Compound; Symmetry; Method; Formation energy from the elements [eV per atom]; lab value
Mn3CoNi3Sn; Pmm2; GGA-PBE; -0.05; -
orthorhombic ScTeI; Pmmn; r2SCAN+rVV10; -1.43; -
RbZn3As3; Pm-3n; r2SCAN+rVV10; -0.31; -
monoclinic Mn2Cl5; P21; r2SCAN+U+rVV10; -1.39; -
cubic CoNa3H6; Fm-3m; GGA-PBE; -0.22; -
hexagonal Au3Ca7; P63mc; r²SCAN; -0.59; -
monoclinic SnLu2Te4; P2/c; r2SCAN+rVV10; -1.13; -
orthorhombic HgBr2; Cmc21; r2SCAN+rVV10; -0.54; formation enthalpy -170.7 kJ/mol (orthorhombic, 298.15 K)
pseudobrookite-type Ti2CoO5; -; r²SCAN; -2.79; -
VMnRu2; Fm-3m; GGA-PBE; -0.14; -
orthorhombic MnSO4; Pmn21; HSE; -1.70; MnSO4 (Cmcm): formation enthalpy -254.6 kcal/mol (298 K, evaluated from literature data)
monoclinic MnNa4N3; C2/m; r²SCAN; -0.26; -
tetragonal ZnNaN; I4/mmm; r²SCAN; -0.13; -
cubic W3Mn4O13; P-43m; GGA-PBE; -1.82; -
hexagonal PbCa2F6; P-62m; HSE; -3.42; -
monoclinic VP2O7; P21; r2SCAN+U; -2.46; -